Calculated properties

We ran r²SCAN+rVV10 on the band of the Si-O stretch of OH bonded to Si (mixed with the motion of the slab's own bonds; bend of OH bonded to Si; the higher in wavenumber of 2 such; one mode per cell) at the reacting site before the step O-MoCl4* + H2O → O-MoCl3(OH)* + HCl (earlier: MoCl5 binds at O-H and loses Cl as HCl) on α-cristobalite SiO2(101) with 4.9 single silanols per nm² (1.6 nm² cell) (remark: such values missed their lab check in r2SCAN+rVV10) and found that its band position (harmonic approximation) is 966 cm^-1.
When the band of the bend of SiH bonded to Ge and two Si (the lower in wavenumber of 2 such; one mode per cell) at the reacting site before the step H* + Cl* → HCl(g) (at the two atoms of one dimer (Si-H and Ge-Cl)) on otherwise bare Si(001)-2×1 (cell area 2.4 nm²) is calculated with GGA-PBEsol, the band position (harmonic approximation) is 554 cm^-1.